{"formula": "beta-LiGaO₂(010) surface", "case": "9.6 Å slab", "xc": "GGA-PBEsol", "surface energy [J/m2]": 1.4}
{"formula": "ZrTa4C5", "sg": "C2/m", "case": "Ti substituting for Ta (site 2 of 2), 1 in 12", "xc": "r²SCAN", "near-Fermi-level density of states (DOS, window half-width ≈ 0.4 eV) [states/eV per atom]": 0.274}
{"formula": "Cu₂FeGeS₄", "sg": "I4̄2m, tetragonal", "case": "neutral vacant Ge site (VGe), supercell size: 32 atoms", "xc": "GGA-PBE", "remark": "not the ground state", "near-Fermi-level density of states (DOS, window half-width ≈ 0.4 eV) [states/eV per atom]": 0.475, "spin polarization around the Fermi energy [%]": -0.53, "net spin magnetic moment per cell [μ_B]": 14.67, "max. atomic spin moment m_s [μ_B]": 2.946}
{"formula": "cubic K₃Sb(110) surface", "sg": "Fm3̄m, cubic", "case": "14.5 Å slab", "experiment": "K3Sb (phase not stated): ionisation energy 2.6 eV (film, photoelectric threshold energy, photoemission threshold)", "xc": "optB88-vdW", "ionization potential (IP) [eV]": 2.1}
{"formula": "Al₂NP(112̄0) surface", "sg": "P3m1, trigonal", "case": "10.5 Å slab", "xc": "GGA-PBE", "surface energy [J/m2]": 0.2}
{"formula": "Hf₃CN₂", "sg": "C2/m, monoclinic", "case": "neutral vacant C site (VC), supercell size: 30 atoms", "xc": "GGA-PBEsol", "near-Fermi-level density of states (DOS, window half-width ≈ 0.4 eV) [states/eV per atom]": 0.268}
{"formula": "T′-La₂CuO₄(100) surface", "sg": "I4/mmm, tetragonal", "case": "10.0 Å slab", "xc": "GGA-PBEsol", "computed E_g [eV]": 0.0}
{"formula": "alpha-TiO(100) surface", "sg": "C2/m, monoclinic", "case": "14.1 Å slab", "xc": "GGA-PBEsol", "near-Fermi-level density of states (DOS, window half-width ≈ 0.2 eV) [states/eV per atom]": 0.478}
{"formula": "α-ThSi2-type LaSi2", "sg": "I41/amd", "case": "In substituting for Si, 1 in 20", "xc": "DFT-LDA", "remark": "doubtful: it includes the strain energy of another functional's geometry", "substitution energy E_sub [eV]": 0.6}
{"formula": "Sb₄Se₃Te₃", "sg": "P1, triclinic", "case": "neutral vacant Sb site (VSb) (site 1 of 4), 30-atom host supercell, chemical potentials taken from the elemental phases", "xc": "PET-OMAD-S+D3(BJ) (machine-learned potential)", "ΔE_f [eV]": 1.2}
{"formula": "BN", "case": "thin (101̄0)-oriented layer, around 9 angstroms thick, outermost boron swapped out for indium", "xc": "GGA-PBEsol", "ionization potential (IP) [eV]": 4.4}
{"formula": "PtNiGe₂(010) surface", "sg": "P2₁/m, monoclinic", "case": "3.6 Å slab", "xc": "GGA-PBEsol", "surface energy [J/m2]": 1.2}
{"formula": "Ga₄Te₃S", "case": "2D sheet", "xc": "vdW-DF-cx", "remark": "doubtful", "ionization potential (IP) [eV]": 5.5}
{"formula": "PbGe(110) surface", "sg": "F4̄3m, cubic", "case": "4.6 Å slab", "xc": "GGA-PBE", "ionization potential (IP) [eV]": 4.3}
{"formula": "Pb₄SeSTe₂", "sg": "P2/m, monoclinic", "xc": "PW91", "remark": "doubtful: it includes the strain energy of another functional's geometry", "mixing enthalpy with respect to R3̄m Pb₂SeTe and R3̄m Pb₂STe [meV per atom]": 2.567}
{"formula": "Ge3Si7", "sg": "Cm", "case": "Ga substituting for Si (site 2 of 7), 1 in 21", "xc": "PET-OMat-S (machine-learned potential)", "substitution energy E_sub [eV]": 0.2}